Calculated properties

Task: estimate the DFT-LDA result for HfO<sub>2</sub> in the tetragonal P42/nmc structure with Er replacing 12.5% of the cations, charge-balanced by vacancies on 3.12% of the O sites (stress-free, one quasi-random Hf28Er4O62 cell) (remark: the same calculation in r2SCAN+rVV10 missed its lab check; the tetragonal cell is distorted, and is tetragonal only on average).
Answer: mean static permittivity (at fixed strain) 31.7, lowest principal static permittivity (at fixed strain) 29.4, middle principal static permittivity (at fixed strain) 31.3 and highest principal static permittivity (at fixed strain) 34.5

Q: What does r2SCAN+rVV10 give for monoclinic P21/c ZrO<sub>2</sub> with 6.25% cation-site Sc doping and 1.56% of O sites vacant for charge compensation (clamped to the polar phase's (111) plane at -1% biaxial strain, in its own lowest orientation, one quasi-random Zr30Sc2O63 cell) (remark: not checked against measurements; the monoclinic phase is strongly distorted)?
A: The mean static permittivity (at fixed strain) is 25.4, the static permittivity normal to the film (at fixed strain, with its long axis at about 55° to the film's normal, its twofold axis at about 55° to the film's normal and the normal within its acute angle) is 23.0, the mean optical permittivity is 4.84, the lowest principal static permittivity (at fixed strain) is 17.5, the middle principal static permittivity (at fixed strain) is 24.0 and the highest principal static permittivity (at fixed strain) is 34.9.

Q: What does hybrid DFT (HSE06) give for monoclinic P21/c Hf<sub>0.5</sub>Zr<sub>0.5</sub>O<sub>2</sub> with 6.25% cation-site Cd doping and 3.12% of O sites vacant for charge compensation (stress-free, one quasi-random Hf15Zr15Cd2O62 cell)?
A: The mean static permittivity (at fixed strain) is 17.8, the lowest principal static permittivity (at fixed strain) is 15.3, the middle principal static permittivity (at fixed strain) is 18.7 and the highest principal static permittivity (at fixed strain) is 19.5.

Task: estimate the r2SCAN+rVV10 result for monoclinic P21/c HfO<sub>2</sub> with 6.25% cation-site La doping and 1.56% of O sites vacant for charge compensation (clamped to the polar phase's (111) plane at +1% biaxial strain, in its own lowest orientation, one quasi-random Hf30La2O63 cell) (remark: not checked against measurements).
Answer: mean static permittivity (at fixed strain) 19.1, static permittivity normal to the film (at fixed strain, with its long axis at about 55° to the film's normal, its twofold axis at about 55° to the film's normal and the normal within its obtuse angle) 20.4, mean optical permittivity 4.73, lowest principal static permittivity (at fixed strain) 16.7, middle principal static permittivity (at fixed strain) 19.6 and highest principal static permittivity (at fixed strain) 21.0